First-principles data

- one Sr atom on a free-standing trigonal-prismatic (1H) MoSe2 monolayer missing one Se atom from its upper face, in its adsorbed configuration, reached from the upper face: r2SCAN+rVV10 Bader charge of Sr 1.47 e, Hirshfeld moment of Sr 0.13 μB, net spin moment 2 μB, shortest Sr-Mo distance 3.31 Å, shortest Sr-Se distance 3.33 Å